First-principles data

LDA run on α-cristobalite SiO2 finished: calculated energy band gap = 5.6 eV [experimental value: SiO2 (quartz, P3121): band gap 9.0 eV (approximate)]
HSE06 run on VTe2 [P-3m1] finished: density of states within about 0.2 eV of the Fermi energy = 0.389 states/eV per atom, spin polarisation near the Fermi level = 36.49 %, max. atomic spin moment m_s = 1.940 μ_B
r2SCAN run on NiWF6 [R-3] finished: net magnetization = 0.0 μB/atom
MACE-MPA-0 (machine-learned potential) run on HfPt5 [Cmmm] (remark: without LO-TO splitting) finished: highest Γ-point phonon frequency = 163 cm⁻¹